Calculated properties

zinc chromite (ZnCr2O4) (space group Fd-3m) by PBE0 (remark: of the electrons alone, at long wavelengths) → refr. index 2.08, birefringence magnitude 0.000